Simulation summary

PdF2-type nickelous fluoride (Pa-3) by HSE06 => calculated band gap 5.81 eV; vs experiment: NiF2 (P42/mnm): band gap 9.0 eV